Simulation summary

trigonal Pd2AuInSn (P3m1) was studied in DFT (PBEsol), where its density of states N(E) averaged over approximately EF ± 0.2 eV equals 0.405 states/eV per atom, its direction-averaged Drude plasma frequency equals 6.069 eV, its intraband plasma frequency ωp (E ∥ ab) equals 6.666 eV, its Drude plasma energy ħω_p along the c axis equals 4.651 eV, its (ρλ)_avg over directions equals 11.36 10⁻¹⁶ Ω m² and its in-plane ρλ product equals 9.950 10⁻¹⁶ Ω m².
tetragonal Sn2PbSi5 (P-42m) (under uniaxial strain of -1.5% in the [001] direction) was studied in HSE06 hybrid DFT, where its wavenumber of the lowest-lying optical phonon at the Brillouin zone centre (negative if imaginary) equals 60.51 cm⁻¹.
Within HSE06 hybrid DFT, In2GaAlP4 (P3m1) (at 8 GPa) (remark: without LO-TO splitting) is found to have a maximum zone-center phonon frequency (no LO-TO splitting) of 488 cm⁻¹.
Within r2SCAN meta-GGA, rhombohedral SbAsP6 (R3) is found to have a cell volume per atom of 22.1 Å^3/atom.
monoclinic RbTlPdF3Br (Pm) (under biaxial strain of +2% in the (001) plane, other dimensions fixed) was studied in DFT (PBEsol), where its calculated direct band gap equals 1.437 eV.
Y3SnSb4 (Pm-3m) was studied in HSE06 hybrid DFT, where its calculated E_gap equals 0.00 eV.
Within DFT (PBEsol), tetragonal Pt4Pd3Si (I4/mmm) is found to have a calculated E_gap of 0.00 eV.
Within DFT-LDA, orthorhombic InAsO4 (C2221) (remark: doubtful: it includes the strain energy of another functional's geometry) is found to have an E_form of -1.58 eV atom⁻¹. In experiments on InAsO4 (phase not stated), the formation enthalpy is -233.8 kcal/mol (298 K).
Within revPBE0, rhombohedral ScGaN2 (R-3m) is found to have a calculated direct band gap of 4.849 eV.
Within DFT-LDA, triclinic CuCdHgAs2O8 (P1) is found to have a maximum local spin moment of 0.000 μB.
monoclinic C6N4 (P21/c) (at 1 GPa) was studied in HSEsol, where its calculated direct band gap equals 2.893 eV.
orthorhombic Sc2SSe2 (Immm) (biaxially strained by -1.5% in the (001) plane) was studied in r²SCAN0, where its calculated E_gap equals 1.99 eV.